Calculated properties

According to MACE-MPA-0 (machine-learned potential), Be2Mg5ZnS8 [#5] has a compression modulus of 62 GPa.